Formula  Space group  Case  Theory  Remark  Result
monoclinic hafnia  P2₁/c, #14  Mg-Sn pair (Mg_Hf–Sn_Hf), charge -1, spin 1/2, about C1 symmetry, nucleus: Hf with 7 O at 2.03 to 2.21 Å, 2.17 Å from the atom with the most spin  PBEsol on HSE06 geometries  this charge is never the stable one; the isotropic part lacks core polarization  ¹⁷⁷Hf Fermi contact hyperfine interaction -15.0 MHz; ¹⁷⁷Hf anisotropic hyperfine parameter b (A∥ = a + 2b) -0.51 MHz
clean Pd(111) surface  -  Cl atom (bonded to 3 Pd of the surface) of the adsorbed product of the step TiCl4 → TiCl3* + Cl*, adsorbed at a surface density of 0.95 × 10¹⁴ per cm²  r2SCAN+rVV10  the product may have lower forms  adsorbate–substrate bond distance d(Cl–Pd) 2.44 angstrom; height h above the top non-H atom of the adsorbate-free slab 1.8 angstrom
pristine rutile SnO₂(110)  -  etch step *OH + *OH → *O + H2O(g) (H2O forming from OH and a neighbouring OH; once the site has reacted with 2 HCl), simulation cell of 1.29 nm²  r2SCAN+rVV10  not checked against measurements; sensitive to the slab's thickness; the initial surface may have a lower form  reaction barrier height 2.35 eV; E_a,rev (from adsorbed products) 0.71 eV
HfB2  P6/mmm  AlB2-type structure, in shear on (0001) along [2-1-10], other stresses relaxed  PBEsol  the same calculation in r2SCAN missed its lab check  theoretical shear strength at the first true-stress peak 45.1 GPa
corundum (aluminum oxide)  -  Al-site Be (Be_Al), net spin moment: 3 μB for charge +2, 2 μB for charge +1  HISS  the spin is unsure  generalized coordinate change ΔQ, charge states +2/+1 1.66 amu^½ Å; largest atomic displacement between the +2 and +1 charge states 0.17 angstrom
amorphous In-Ga-Zn oxide (In:Ga:Zn = 2:3:1)  -  O atom (bonded to 3 In; 2.85 Å from the defect) at an O vacancy with one H 2.5 Å away (charge -1; as H on metal; the missing O was bonded to 2 In, 1 Ga and 1 Zn; the metals nearest to the vacant site are In at 1.6 Å, Ga at 1.7 Å, Zn at 2.3 Å, In at 2.6 Å and In at 3.5 Å)  r2SCAN  such values missed their lab check; a learned potential made the glass; metals trap two of the electrons, and in HSE06 such forms are almost never as stable as charge +1; the sign means little, as η is near 1  electric quadrupole coupling constant C_Q of the O-17 nucleus -4.50 MHz; asymmetry parameter η of the electric field gradient tensor 0.90
boron nitride  F4̄3m, #216  Be-Si pair (Be_B–Si_B), charge 0, atom: Be with 4 N at 1.62 to 1.66 Å, part of the defect  r2SCAN ΔSCF  such values missed their lab check, which had only other elements  Be 1s BE shift referenced to the beryllium-on-boron defect with charge -1 0.88 eV
AlOs  Pm3̄m, #221  Os-site Fe (Fe_Os)  optB86b-vdW on r2SCAN geometries  not checked against measurements  dissolution energy of Fe with elemental bulk Fe and Os as reference states 0.34 eV
a single Al adatom at a B step (with a triangular microfacet) of Hf(0001)  -  -  r2SCAN+rVV10  the slab's magnetism may be an artefact  energy change for attachment to the step from the lower terrace, relative to the terrace site -0.813 eV
pristine wurtzite ZnO(101̄0)  -  etch step *OH + *OH → *O + H2O(g) (H2O forming from OH and a neighbouring OH; once the site has reacted with 2 HBr), simulation cell of 1.34 nm²  HSE06-D3(BJ)//r2SCAN+rVV10  not checked against measurements; the initial surface may have a lower form  reaction barrier height 2.12 eV; E_a,rev (from adsorbed products) 0.91 eV
amorphous SiO2 with 4.1 F per nm²  -  ligand transfer F* + SiCl(CH3)3 → Cl* + SiF(CH3)3, which hands Cl to a top Si atom (originally bonded to 3 O and 1 F), 1.45 nm² cell  r2SCAN+rVV10  one patch of a glass that a learned potential made; the surface is metastable, as it has a lower form  chlorine-silicon distance in the transition-state geometry, for the bond that forms 2.16 angstrom; silicon-fluorine distance in the transition-state geometry, for the bond that forms 2.05 angstrom; silicon-chlorine distance in the transition-state geometry, for the bond that breaks 2.52 angstrom; fluorine-silicon distance in the transition-state geometry, for the bond that breaks 1.82 angstrom; lower-bound estimate of the imaginary harmonic frequency at the transition state 158 1/cm
indium zinc oxide (amorphous, 1 In per 5 Zn)  -  Zn atom (bonded to 4 O; 3.99 Å from the defect) at an O vacancy holding one H (charge +1; as H on metal; the missing O was bonded to 4 Zn; nearest metals Zn at 1.9 Å, Zn at 2.0 Å, Zn at 2.1 Å, Zn at 3.1 Å and Zn at 3.1 Å)  HSE06 on r2SCAN geometries  such values missed their lab check; a learned potential made the glass  ⁶⁷Zn NQCC (C_Q) -16.1 MHz
IrO2  P42/mnm  rutile-type structure, in shear on (110) along [001], other stresses relaxed  r2SCAN  past the first instability in r2SCAN  shear stress (true) at 31.5% applied shear strain 31.4 GPa; shear stress (true) at 33.9% applied shear strain 32.3 GPa; shear stress (true) at 35% applied shear strain 32.1 GPa; shear stress (true) at 36.8% applied shear strain 30.9 GPa; shear stress (true) at 38.5% applied shear strain 0.49 GPa
gas-phase abstraction reaction Ru(C4H6)(PhEt) + O → Ru(cyclo[C(CHCH₃)CHCHCHCHCH])(CH₂CHCHCH₂) + OH  -  PhEt: ethylbenzene  transition-state theory with Eckart tunneling on ωB97M-V//ωB97X-D3(BJ) (ωB97X-V for some structures)  not checked against measurements; in ωB97M-V at 300 °C it's limited by collisions, so only an upper bound; overstated, as the saddle lies below the reactants; the pair may be trapped as a complex  log₁₀ reaction probability per collision (100 °C, high-pressure limit) 0.0; log₁₀ reaction probability per collision (200 °C, high-pressure limit) 0.0; log₁₀ reaction probability per collision (300 °C, high-pressure limit) 0.0; log₁₀ reaction probability per collision (400 °C, high-pressure limit) 0.0
SiO2 on Si0.5Ge0.5(001) strained to Si  -  Si atom (bonded to 3 O at 1.63 to 1.65 Å and 1 Si at 2.41 Å; 1.5 Å from the defect's centre; 1.3 Å into the amorphous SiO2 from the interface) at an O vacancy (charge 0; 2.7 Å into the amorphous SiO2 from the interface) in a stack  HSE06 ΔSCF  atoms' shifts narrowly missed their lab check; one small model of the interface; the alloy is an ordered stand-in; the frozen core made Si's shifts 12% too large in test molecules  defect-induced shift in the Si 2p binding energy of the same atom -0.63 eV
clean Si0.75Ge0.25(001)-2×1  -  band of the antisymmetric As-H stretch of AsH2 bonded to Si (one mode per cell) at the reacting site after the step AsH3(g) → AsH2* + H* (at the two atoms of one dimer (bare Si and bare Si)), 2.4 nm² cell  r2SCAN+rVV10  the product may have lower forms  mean length of the bonds involved in the stretch 1.525 angstrom; bond-projected interatomic force constant in Cartesian coordinates 16.4 eV/Å²